Simulation summary

1. Zr Σ7(21-30) grain boundary with two Ni atoms: VASP (PBEsol) grain boundary energy -0.743 J/m2, solute segregation energy -1.71 eV per solute, grain-boundary expansion eGB 0.418 Å
2. B-segregated Σ5(210) GB in Ta: VASP (PBEsol) grain boundary energy -0.212 J/m2, segregation energy for the most loosely bound solute -2.66 eV, grain-boundary expansion eGB 0.431 Å
3. Σ = 5 (310) CSL boundary in Fe with B and Y segregants: spin-polarised PBE grain boundary energy -1.16 J/m2, solute segregation energy -2.16 eV per solute, segregation energy for the most loosely bound solute -1.60 eV, grain-boundary expansion eGB 1.27 Å
4. Zr-segregated Σ5(210) GB in V: our DFT code (PBE) grain boundary energy 0.526 J/m2, solute segregation energy -0.815 eV per solute, grain boundary embrittling potency 0.404 eV per solute, segregation energy for the most loosely bound solute -0.815 eV
5. Σ = 5 (310) CSL boundary in V with B and N segregants: VASP (PBEsol) grain boundary energy -0.799 J/m2, solute segregation energy -1.65 eV per solute, grain boundary embrittling potency -0.939 eV per solute
6. iron Σ3(112) CSL boundary decorated with two atoms of boron: spin-polarised PBE grain boundary energy -1.25 J/m2, solute segregation energy -1.06 eV per solute, segregation energy for the most loosely bound solute -1.36 eV, grain-boundary expansion eGB 0.600 Å
7. Σ = 5 (310) CSL boundary in Mo with B and O segregants: our DFT code (PBE) grain boundary energy -1.24 J/m2, grain boundary embrittling potency 0.655 eV per solute, grain-boundary expansion eGB 0.534 Å
8. Σ5(210) W GB with two segregated C atoms: our DFT code (PBE) grain boundary energy -1.46 J/m2, grain boundary embrittling potency -0.022 eV per solute, grain-boundary expansion eGB 0.543 Å
9. Σ = 5 (310) CSL boundary in Au with Hf and O segregants: DFT-PBE grain boundary energy -1.85 J/m2, interfacial work of separation 1.27 J/m2, segregation energy for the most loosely bound solute -3.06 eV, grain-boundary expansion eGB 1.52 Å
10. ruthenium Σ7(21-30) grain boundary co-doped with boron and phosphorus: VASP (PBEsol) grain boundary energy -0.595 J/m2, grain boundary embrittling potency 0.491 eV per solute, grain-boundary expansion eGB 0.734 Å
11. Σ5(210) Nb GB with two segregated B atoms: our DFT code (PBE) grain boundary energy -0.762 J/m2, solute segregation energy -1.61 eV per solute, grain boundary embrittling potency -0.953 eV per solute
12. Σ = 5 (310) CSL boundary in Al with Sc and Si segregants: VASP (PBEsol) grain boundary energy -0.125 J/m2, interfacial work of separation 2.10 J/m2, grain-boundary expansion eGB 1.52 Å